Simulation summary

Q: What does r2SCAN give for an O atom (bonded to 2 In and 1 Zn at 1.93 to 2.11 Å) in amorphous InGaZnO4 of low density (5.53 g/cm³) (defect-free, quenched sample 3) (remark: such values missed their lab check; a learned potential made the glass)?
A: The NQCC C_Q for ¹⁷O is 5.22 MHz and the quadrupole asymmetry parameter η is 0.38.